Calculated properties

Compound & Space group & Case & Functional & Remark & Nuclear quadrupole coupling constant (NQCC) of gallium-69 [MHz] & net unpaired spin inside the atomic Voronoi polyhedron [electrons] \\
\hline
wurtzite GaN & P63mc & Fe on Ga's site next to interstitial N, charge +1, spin 5/2, about C1 symmetry, nucleus: Ga with 4 N at 1.93 to 1.96 Å, 3.17 Å from the atom with the most spin & DD-PBE0 on HSE06 geometries & a state with opposed spins is lower; not HSE06's ground state & 4.67 & 0.008 \\